{"formula": "Ga6Zn3Ge2SiAs3P9", "sg": "Cm, no. 8", "case": "carriers: holes, level: amset, length: 16, thickness: 5, oxide: 1, gates: 2, supply: 0.7, off: -8", "xc": "r2SCAN", "subthreshold swing (SS) of the p-channel transistor [mV per decade]": 69, "PMOS DIBL [mV/V]": 47, "hole mobility along the channel [cm2/V·s]": 480, "channel hole scattering rate Γ_POP due to polar optical phonons [per ps]": 8.7}